DFT results

amorphous SiO2 surface bearing 4.1 OH groups per nm², bis(ethylcyclopentadienyl)ruthenium adsorbed on a full inhibitor layer of tris(dimethylamino)(methyl)silane (bound by SiMe(NMe2)3 + H* → SiC5H15N2* + C2H7N; 1.4 per nm²), 1.45 nm² supercell; transition-state theory on HSE06-D3(BJ)//r²SCAN+rVV10 (remark: not checked against measurements; one patch of a glass that a learned potential made; the slab has a lower form; with estimated vibrations); Arrhenius activation energy of molecular desorption (250 °C): 0.85 eV; log10 of the rate constant of molecular desorption in s⁻¹ (150 °C): 8.1; log10 of the rate constant of molecular desorption in s⁻¹ (250 °C): 10.1; log10 of the rate constant of molecular desorption in s⁻¹ (350 °C): 11.4
a-Si3N4 surface bearing 4.3 NH2 groups and 4.3 NH groups per nm², Hf(NO3)4 adsorbed on a full inhibitor layer of acetic acid (bound by AcOH + NH2* → C2H3O2* + NH3; 4.3 per nm²), less one molecule per cell,, 1.16 nm² supercell; transition-state theory on optB88-vdW//r²SCAN+rVV10 (remark: not checked against measurements; one patch of a glass that a learned potential made; the slab has a lower form; with estimated vibrations); Arrhenius activation energy of molecular desorption (250 °C): 1.48 eV; log10 of the rate constant of molecular desorption in s⁻¹ (150 °C): 2.8; log10 of the rate constant of molecular desorption in s⁻¹ (250 °C): 6.1; log10 of the rate constant of molecular desorption in s⁻¹ (350 °C): 8.4